DFT results

With GGA-PBE, we obtain for the (11-20) trigonal SSe2Zn3 surface [P3m1] (8.0 Å thin film) an electron affinity of 3.82 eV. Calculations on a two-dimensional crystal of monoclinic Mo2S3Se [P21/m] (N = 2 layers) with rev-vdW-DF2 yield an electron affinity of 4.65 eV. With GGA-PBEsol, we obtain for the (11-20) hexagonal CFKO3Sr surface [P-6m2] (13.1 Å thin film) an electron affinity of 1.79 eV. Calculations on a two-dimensional crystal of β-GaS [P63/mmc] (N = 4 layers) with r²SCAN+D3(BJ) yield an electron affinity of 3.97 eV. Calculations on the (10-10) w-BN surface (6.6 Å thin film) with WC yield an electron affinity of 1.26 eV. Measurements on BN (cubic, F-43m) find an electron affinity of -0.3 eV. Calculations on the (100) tetragonal CGe2Si3 surface [I-4m2] (3.6 Å thin film) with DFT-LDA yield an electron affinity of 4.36 eV. With GGA-PBEsol, we obtain for the (110) tetragonal SiTe2 surface [I-42d] (11.1 Å thin film) an electron affinity of 4.50 eV. With DFT-LDA, we obtain for the (11-20) rhombohedral CdTe5Zn4 surface [R3m] (8.7 Å thin film) an electron affinity of 3.50 eV. With GGA-PBE, we obtain for the (100) monoclinic Al3GaN6Sc2 surface [C2/m] (13.6 Å thin film) an electron affinity of 2.92 eV. With PBE+SOC, we obtain for the (010) surface of GaAl2PAs2 [Imm2] (6.0 Å film) an electron affinity of 4.87 eV. With HSE06@PBE, we obtain for a two-dimensional crystal of CdCl2-type Cl2Mg (N = 3 layers) an electron affinity of 1.90 eV. With PBE0@PBE, we obtain for the (100) monoclinic AlNO4 surface [P21] (7.8 Å thin film) an electron affinity of 4.83 eV. With GGA-PBEsol, we obtain for the (11-20) surface of Mg4S3Te [P3m1] (4.2 Å film) an electron affinity of 3.24 eV. Calculations on the (11-20) rhombohedral AlO3Sc surface [R3c] (10.1 Å thin film) with vdW-DF-C09 yield an electron affinity of 2.84 eV. Calculations on the (11-20) trigonal Ge5Sn surface [P3m1] (4.2 Å slab, dangling bonds saturated with H) with PBE+D3 yield an electron affinity of 3.38 eV. With PBE+D3(BJ), we obtain for a two-dimensional crystal of tetragonal HLiO [P4/nmm] (1-layer-thick film) an electron affinity of 1.17 eV. With r²SCAN+rVV10, we obtain for the (001) facet of monteponite (CdO) (4.7 Å thin film) an electron affinity of 4.60 eV. Calculations on the (110) zinc-blende GaN surface (11.3 Å thin film) with GGA-PBE yield an electron affinity of 4.12 eV. Experiment gives GaN (P63mc) an electron affinity of 4.1 eV (n-type). With rev-vdW-DF2, we obtain for a sheet of In2TeSe [P63mc] (2 layers) (remark: doubtful) an electron affinity of 4.59 eV. With HSE06@PBE, we obtain for the (010) surface of GeSi2N4 [P21/m] (4.4 Å film) an electron affinity of 4.86 eV. With r²SCAN+D3(BJ), we obtain for the (110) chalcopyrite AgGaTe2 surface (11.1 Å thin film) an electron affinity of 3.85 eV. Calculations on the (010) facet of sinoite (N2OSi2) (8.3 Å thin film) with GGA-PBEsol yield an electron affinity of 3.67 eV. Calculations on a neutral S vacancy (next to 2 Ge and 1 Sn) in a sheet of Sn2GeS2Se4 (27-atom cell) with r²SCAN (remark: doubtful) yield an electron affinity of 5.01 eV. Calculations on the (100) surface of BaClBr [P4/nmm] (12.3 Å film) with GGA-PBEsol yield an electron affinity of 2.92 eV.